DFT results

We ran r2SCAN+rVV10 on the reaction HfCl4 → HfCl3* + Cl* at a full inhibitor layer of ethanol (bound by EtOH → C2H5O* + ½ H2; 6.7 per nm²) on TiN (100), bare (A = 1.78 nm² per cell) (remark: not checked against measurements) and found that its E(adsorbed products) − E(separated reactants) is -1.06 eV.